Within hybrid DFT (HSE06), a near-interfacial V_Si center in a SiO$_2$-on-Si(110) stack (6.7 Å into the Si from interface 1, at a site bonded to 4 Si) (remark: one site in one model; this method missed its lab check) is found to have an E − E$_v$ of Si for the vertical 0 → -1 transition of 1.00 eV, a relaxation energy after the vertical transition from charge 0 to -1 of 0.34 eV, an E − E$_v$ of Si for the vertical -1 → 0 transition of 0.54 eV, a relaxation energy after the vertical transition from charge -1 to 0 of 0.13 eV and a ΔQ (0/-1) of 9.6 amu^½ Å.